First-principles data

pair of neutral S and Au atoms in vacuum, lowest electronic state found, relative to the separated-atom limit
functional: scalar-relativistic Hartree-Fock
remark: not checked against measurements
pair interaction energy at an interatomic distance of 1.3 Å: 34.52 eV
pair interaction energy at an interatomic distance of 1.4 Å: 21.73 eV
pair interaction energy at an interatomic distance of 1.5 Å: 13.35 eV
pair interaction energy at an interatomic distance of 1.6 Å: 7.861 eV
pair interaction energy at an interatomic distance of 1.8 Å: 2.015 eV
pair interaction energy at an interatomic distance of 2 Å: -0.268 eV

an isolated pair of neutral C and Au atoms, lowest electronic state found, relative to the separate atoms
functional: scalar-relativistic Hartree-Fock
remark: not checked against measurements
pair interaction energy at an interatomic distance of 0.2 Å: 7468.5 eV
pair interaction energy at an interatomic distance of 0.25 Å: 4610.0 eV
pair interaction energy at an interatomic distance of 0.3 Å: 3022.2 eV
pair interaction energy at an interatomic distance of 0.35 Å: 2039.9 eV
pair interaction energy at an interatomic distance of 0.4 Å: 1418.7 eV
pair interaction energy at an interatomic distance of 0.45 Å: 1017.5 eV